Simulation summary

TaCo2Ni, thin (100)-oriented layer, ca. 9 Å thick, outermost cobalt exchanged for iridium by r2SCAN (remark: doubtful) -> vacuum work function 4.8 eV
Zr3Cu4Ge2 [No. 157], Li_{Cu} (9-fold site), 1 out of 12 by MS-PBEl (remark: doubtful: the cell isn't fully relaxed) -> substitution energy E_sub 0.8 eV
MnFe3Pt2Al6 [I4mm] by BEEF-vdW (remark: doubtful: it includes the strain energy of another functional's geometry) -> Fe2PtAl3–Mn2PtAl3 mixing energy (P4/mmm endmembers as reference) 4.168 meV atom⁻¹
(11-20) Ru2Co surface [No. 187], slab thickness = 6.6 Å by r2SCAN -> mean nearest-neighbor separation 2.495 Å, slab thickness d between the centres of the outermost atoms 5.248 Å, closest atom–atom distance 2.411 Å
Co2AuSe4 [No. 141], neutral B_{i}, 28-atom cell, μi = μi(pure element) by r2SCAN+rVV10 -> formation enthalpy 1.6 eV
Cd5Pb3Sn2Se4Te6 [C2] by r2SCAN (remark: doubtful: the gap is so narrow that the bands may be inverted) -> electron band mass 0.23 m_0
Zr8C3N2 [C2/m], (110) surface, 5.6 Å film by r2SCAN -> mean nearest-neighbor separation 2.192 Å, slab thickness d between the centres of the outermost atoms 4.006 Å, closest atom–atom distance 2.124 Å
Ba2Mn2CoNiP4 [C222] by r2SCAN -> density ρ 5.768 g/cm^3, mean nearest-neighbor separation 2.422 Å, lattice parameter along the a axis 5.355 Å, b-axis length 12.57 Å, c lattice constant 5.355 Å, Co–neighbour distance averaged over the 4 closest atoms 2.182 Å
δ-Al3Ni2, Bi_{Ni}, 1 out of 12 by PBEsol -> electronic DOS in a window of about ±0.4 eV centered on the Fermi energy 0.239 states/eV per atom
(11-20) ordered W0.5Mo0.5Ge surface [No. 187], slab thickness = 7.9 Å by r2SCAN+SOC -> electronic DOS in a window of about ±0.2 eV centered on the Fermi energy 0.266 states/eV per atom
Ba4BiI5 [No. 71] by HSE06 -> calculated smallest direct gap 1.864 eV
Sc12TiAl3 [P4/mmm], neutral Al vacancy (site 1 of 2), 32-atom cell, from the pure elements by PBEsol -> formation enthalpy 3.5 eV
BiBO3 [P21/c], Hf substituting for Bi, 1 in 8 by LDA (remark: doubtful: it includes the strain energy of another functional's geometry) -> substitution energy E_sub -4.8 eV
Ba3EuTi4O10 [No. 139] by HSE06 -> magnetic moment 0.4 μB per atom
(001) ordered Mg0.2Cd0.8O surface [No. 139], slab thickness = 11.5 Å by HSE06 -> calculated band gap 1.3 eV
BaMg4Ge3 [P4/mmm], neutral Ba interstitial, 32-atom cell, from the pure elements by HSE06 (remark: doubtful: it includes the strain energy of another functional's geometry) -> formation enthalpy 2.3 eV
Cr3Al [No. 223], In_{Al}, 25% In-doped by r2SCAN -> electronic DOS in a window of about ±0.4 eV centered on the Fermi energy 0.695 states/eV per atom
(100) MgRh2Zn2 surface [No. 127], slab thickness = 6.9 Å by HSE06 (remark: doubtful: it includes the strain energy of another functional's geometry) -> γ_surf 1.6 J m-2
Cs3Ag3As2 [No. 166] by OFR2 -> calculated band gap 1.5 eV
CsRb2Ag3AsP [No. 160] by TM -> calculated band gap 1.2 eV
SrGe2I6 [C2/m], sheet, 2 layers by HSE12 -> IP 6.7 eV
IrPS3Se [C2/m], sheet, 2 layers by r2SCAN+D3(BJ)-ATM+SOC -> CBM depth below vacuum 4.1 eV
TaNbSn [No. 107] by SevenNet-l3i5 (machine-learned potential) -> V/N 19 Å³ per atom
(11-20) RaCoO6At surface [No. 149], slab thickness = 10.4 Å by HSE06 -> calculated band gap 2.1 eV
LiSr2AgO4 [No. 123] by HSE06 -> calculated largest gap near EF 2.208 eV, calculated energy of the lowest unoccupied state relative to the highest occupied state 2.208 eV
Rh2Al5 [P63/mmc], Ti substituting for Rh (12-fold site), 1 in 8 by LDA -> electronic DOS in a window of about ±0.4 eV centered on the Fermi energy 0.340 states/eV per atom
FeCo7 [No. 187] by HISS -> magnetic moment 2.0 μB per atom
Mg2IrSi2 [No. 127], neutral Si_{Mg}, 40 atoms/cell by r2SCAN -> electronic DOS in a window of about ±0.4 eV centered on the Fermi energy 0.177 states/eV per atom
Nb4Co3 [No. 191] by LDA -> electronic DOS in a window of about ±0.4 eV centered on the Fermi energy 1.099 states/eV per atom
(010) Nb2WTiO8 surface [No. 65], slab thickness = 3.4 Å by r2SCAN+rVV10 -> vacuum work function 5.4 eV
Co3Ga [No. 221] by rVV10+SOC -> magnetic moment 1.0 μB per atom
CsCuF3 [No. 140] by PET-MAD-S 1.6 (machine-learned potential) -> VRH shear modulus G 20.84 GPa, VRH Young's modulus 53.18 GPa, single-crystal elastic constant C11 58.43 GPa, single-crystal elastic constant C12 10.85 GPa, single-crystal elastic constant C13 31.64 GPa, single-crystal elastic constant C33 135.4 GPa